First-principles data

- non-crystalline HfO₂ carrying 6.7 OH per nm² of surface, surface Hf atom (bonded to 7 O, and to Cl of the adsorbate; 3.3 Å below the adsorbate-free surface's top heavy atom) beside intact adsorbed SiMe2Cl2, coverage 0.84 per nm²: PBEsol ΔSCF on r²SCAN+rVV10 geometries (remark: its lab check passed, but had no case like this; one small patch, and a learned potential made the glass; its calibration, in a metal, may not carry over; at best metastable, as a reacted form is lower; a bond of the surface opens; less sure for a transition metal in a compound) binding energy Eb of the hafnium 4f7/2 level with respect to the vacuum level of the surface without adsorbates (calibrated to one measured line) 20.56 eV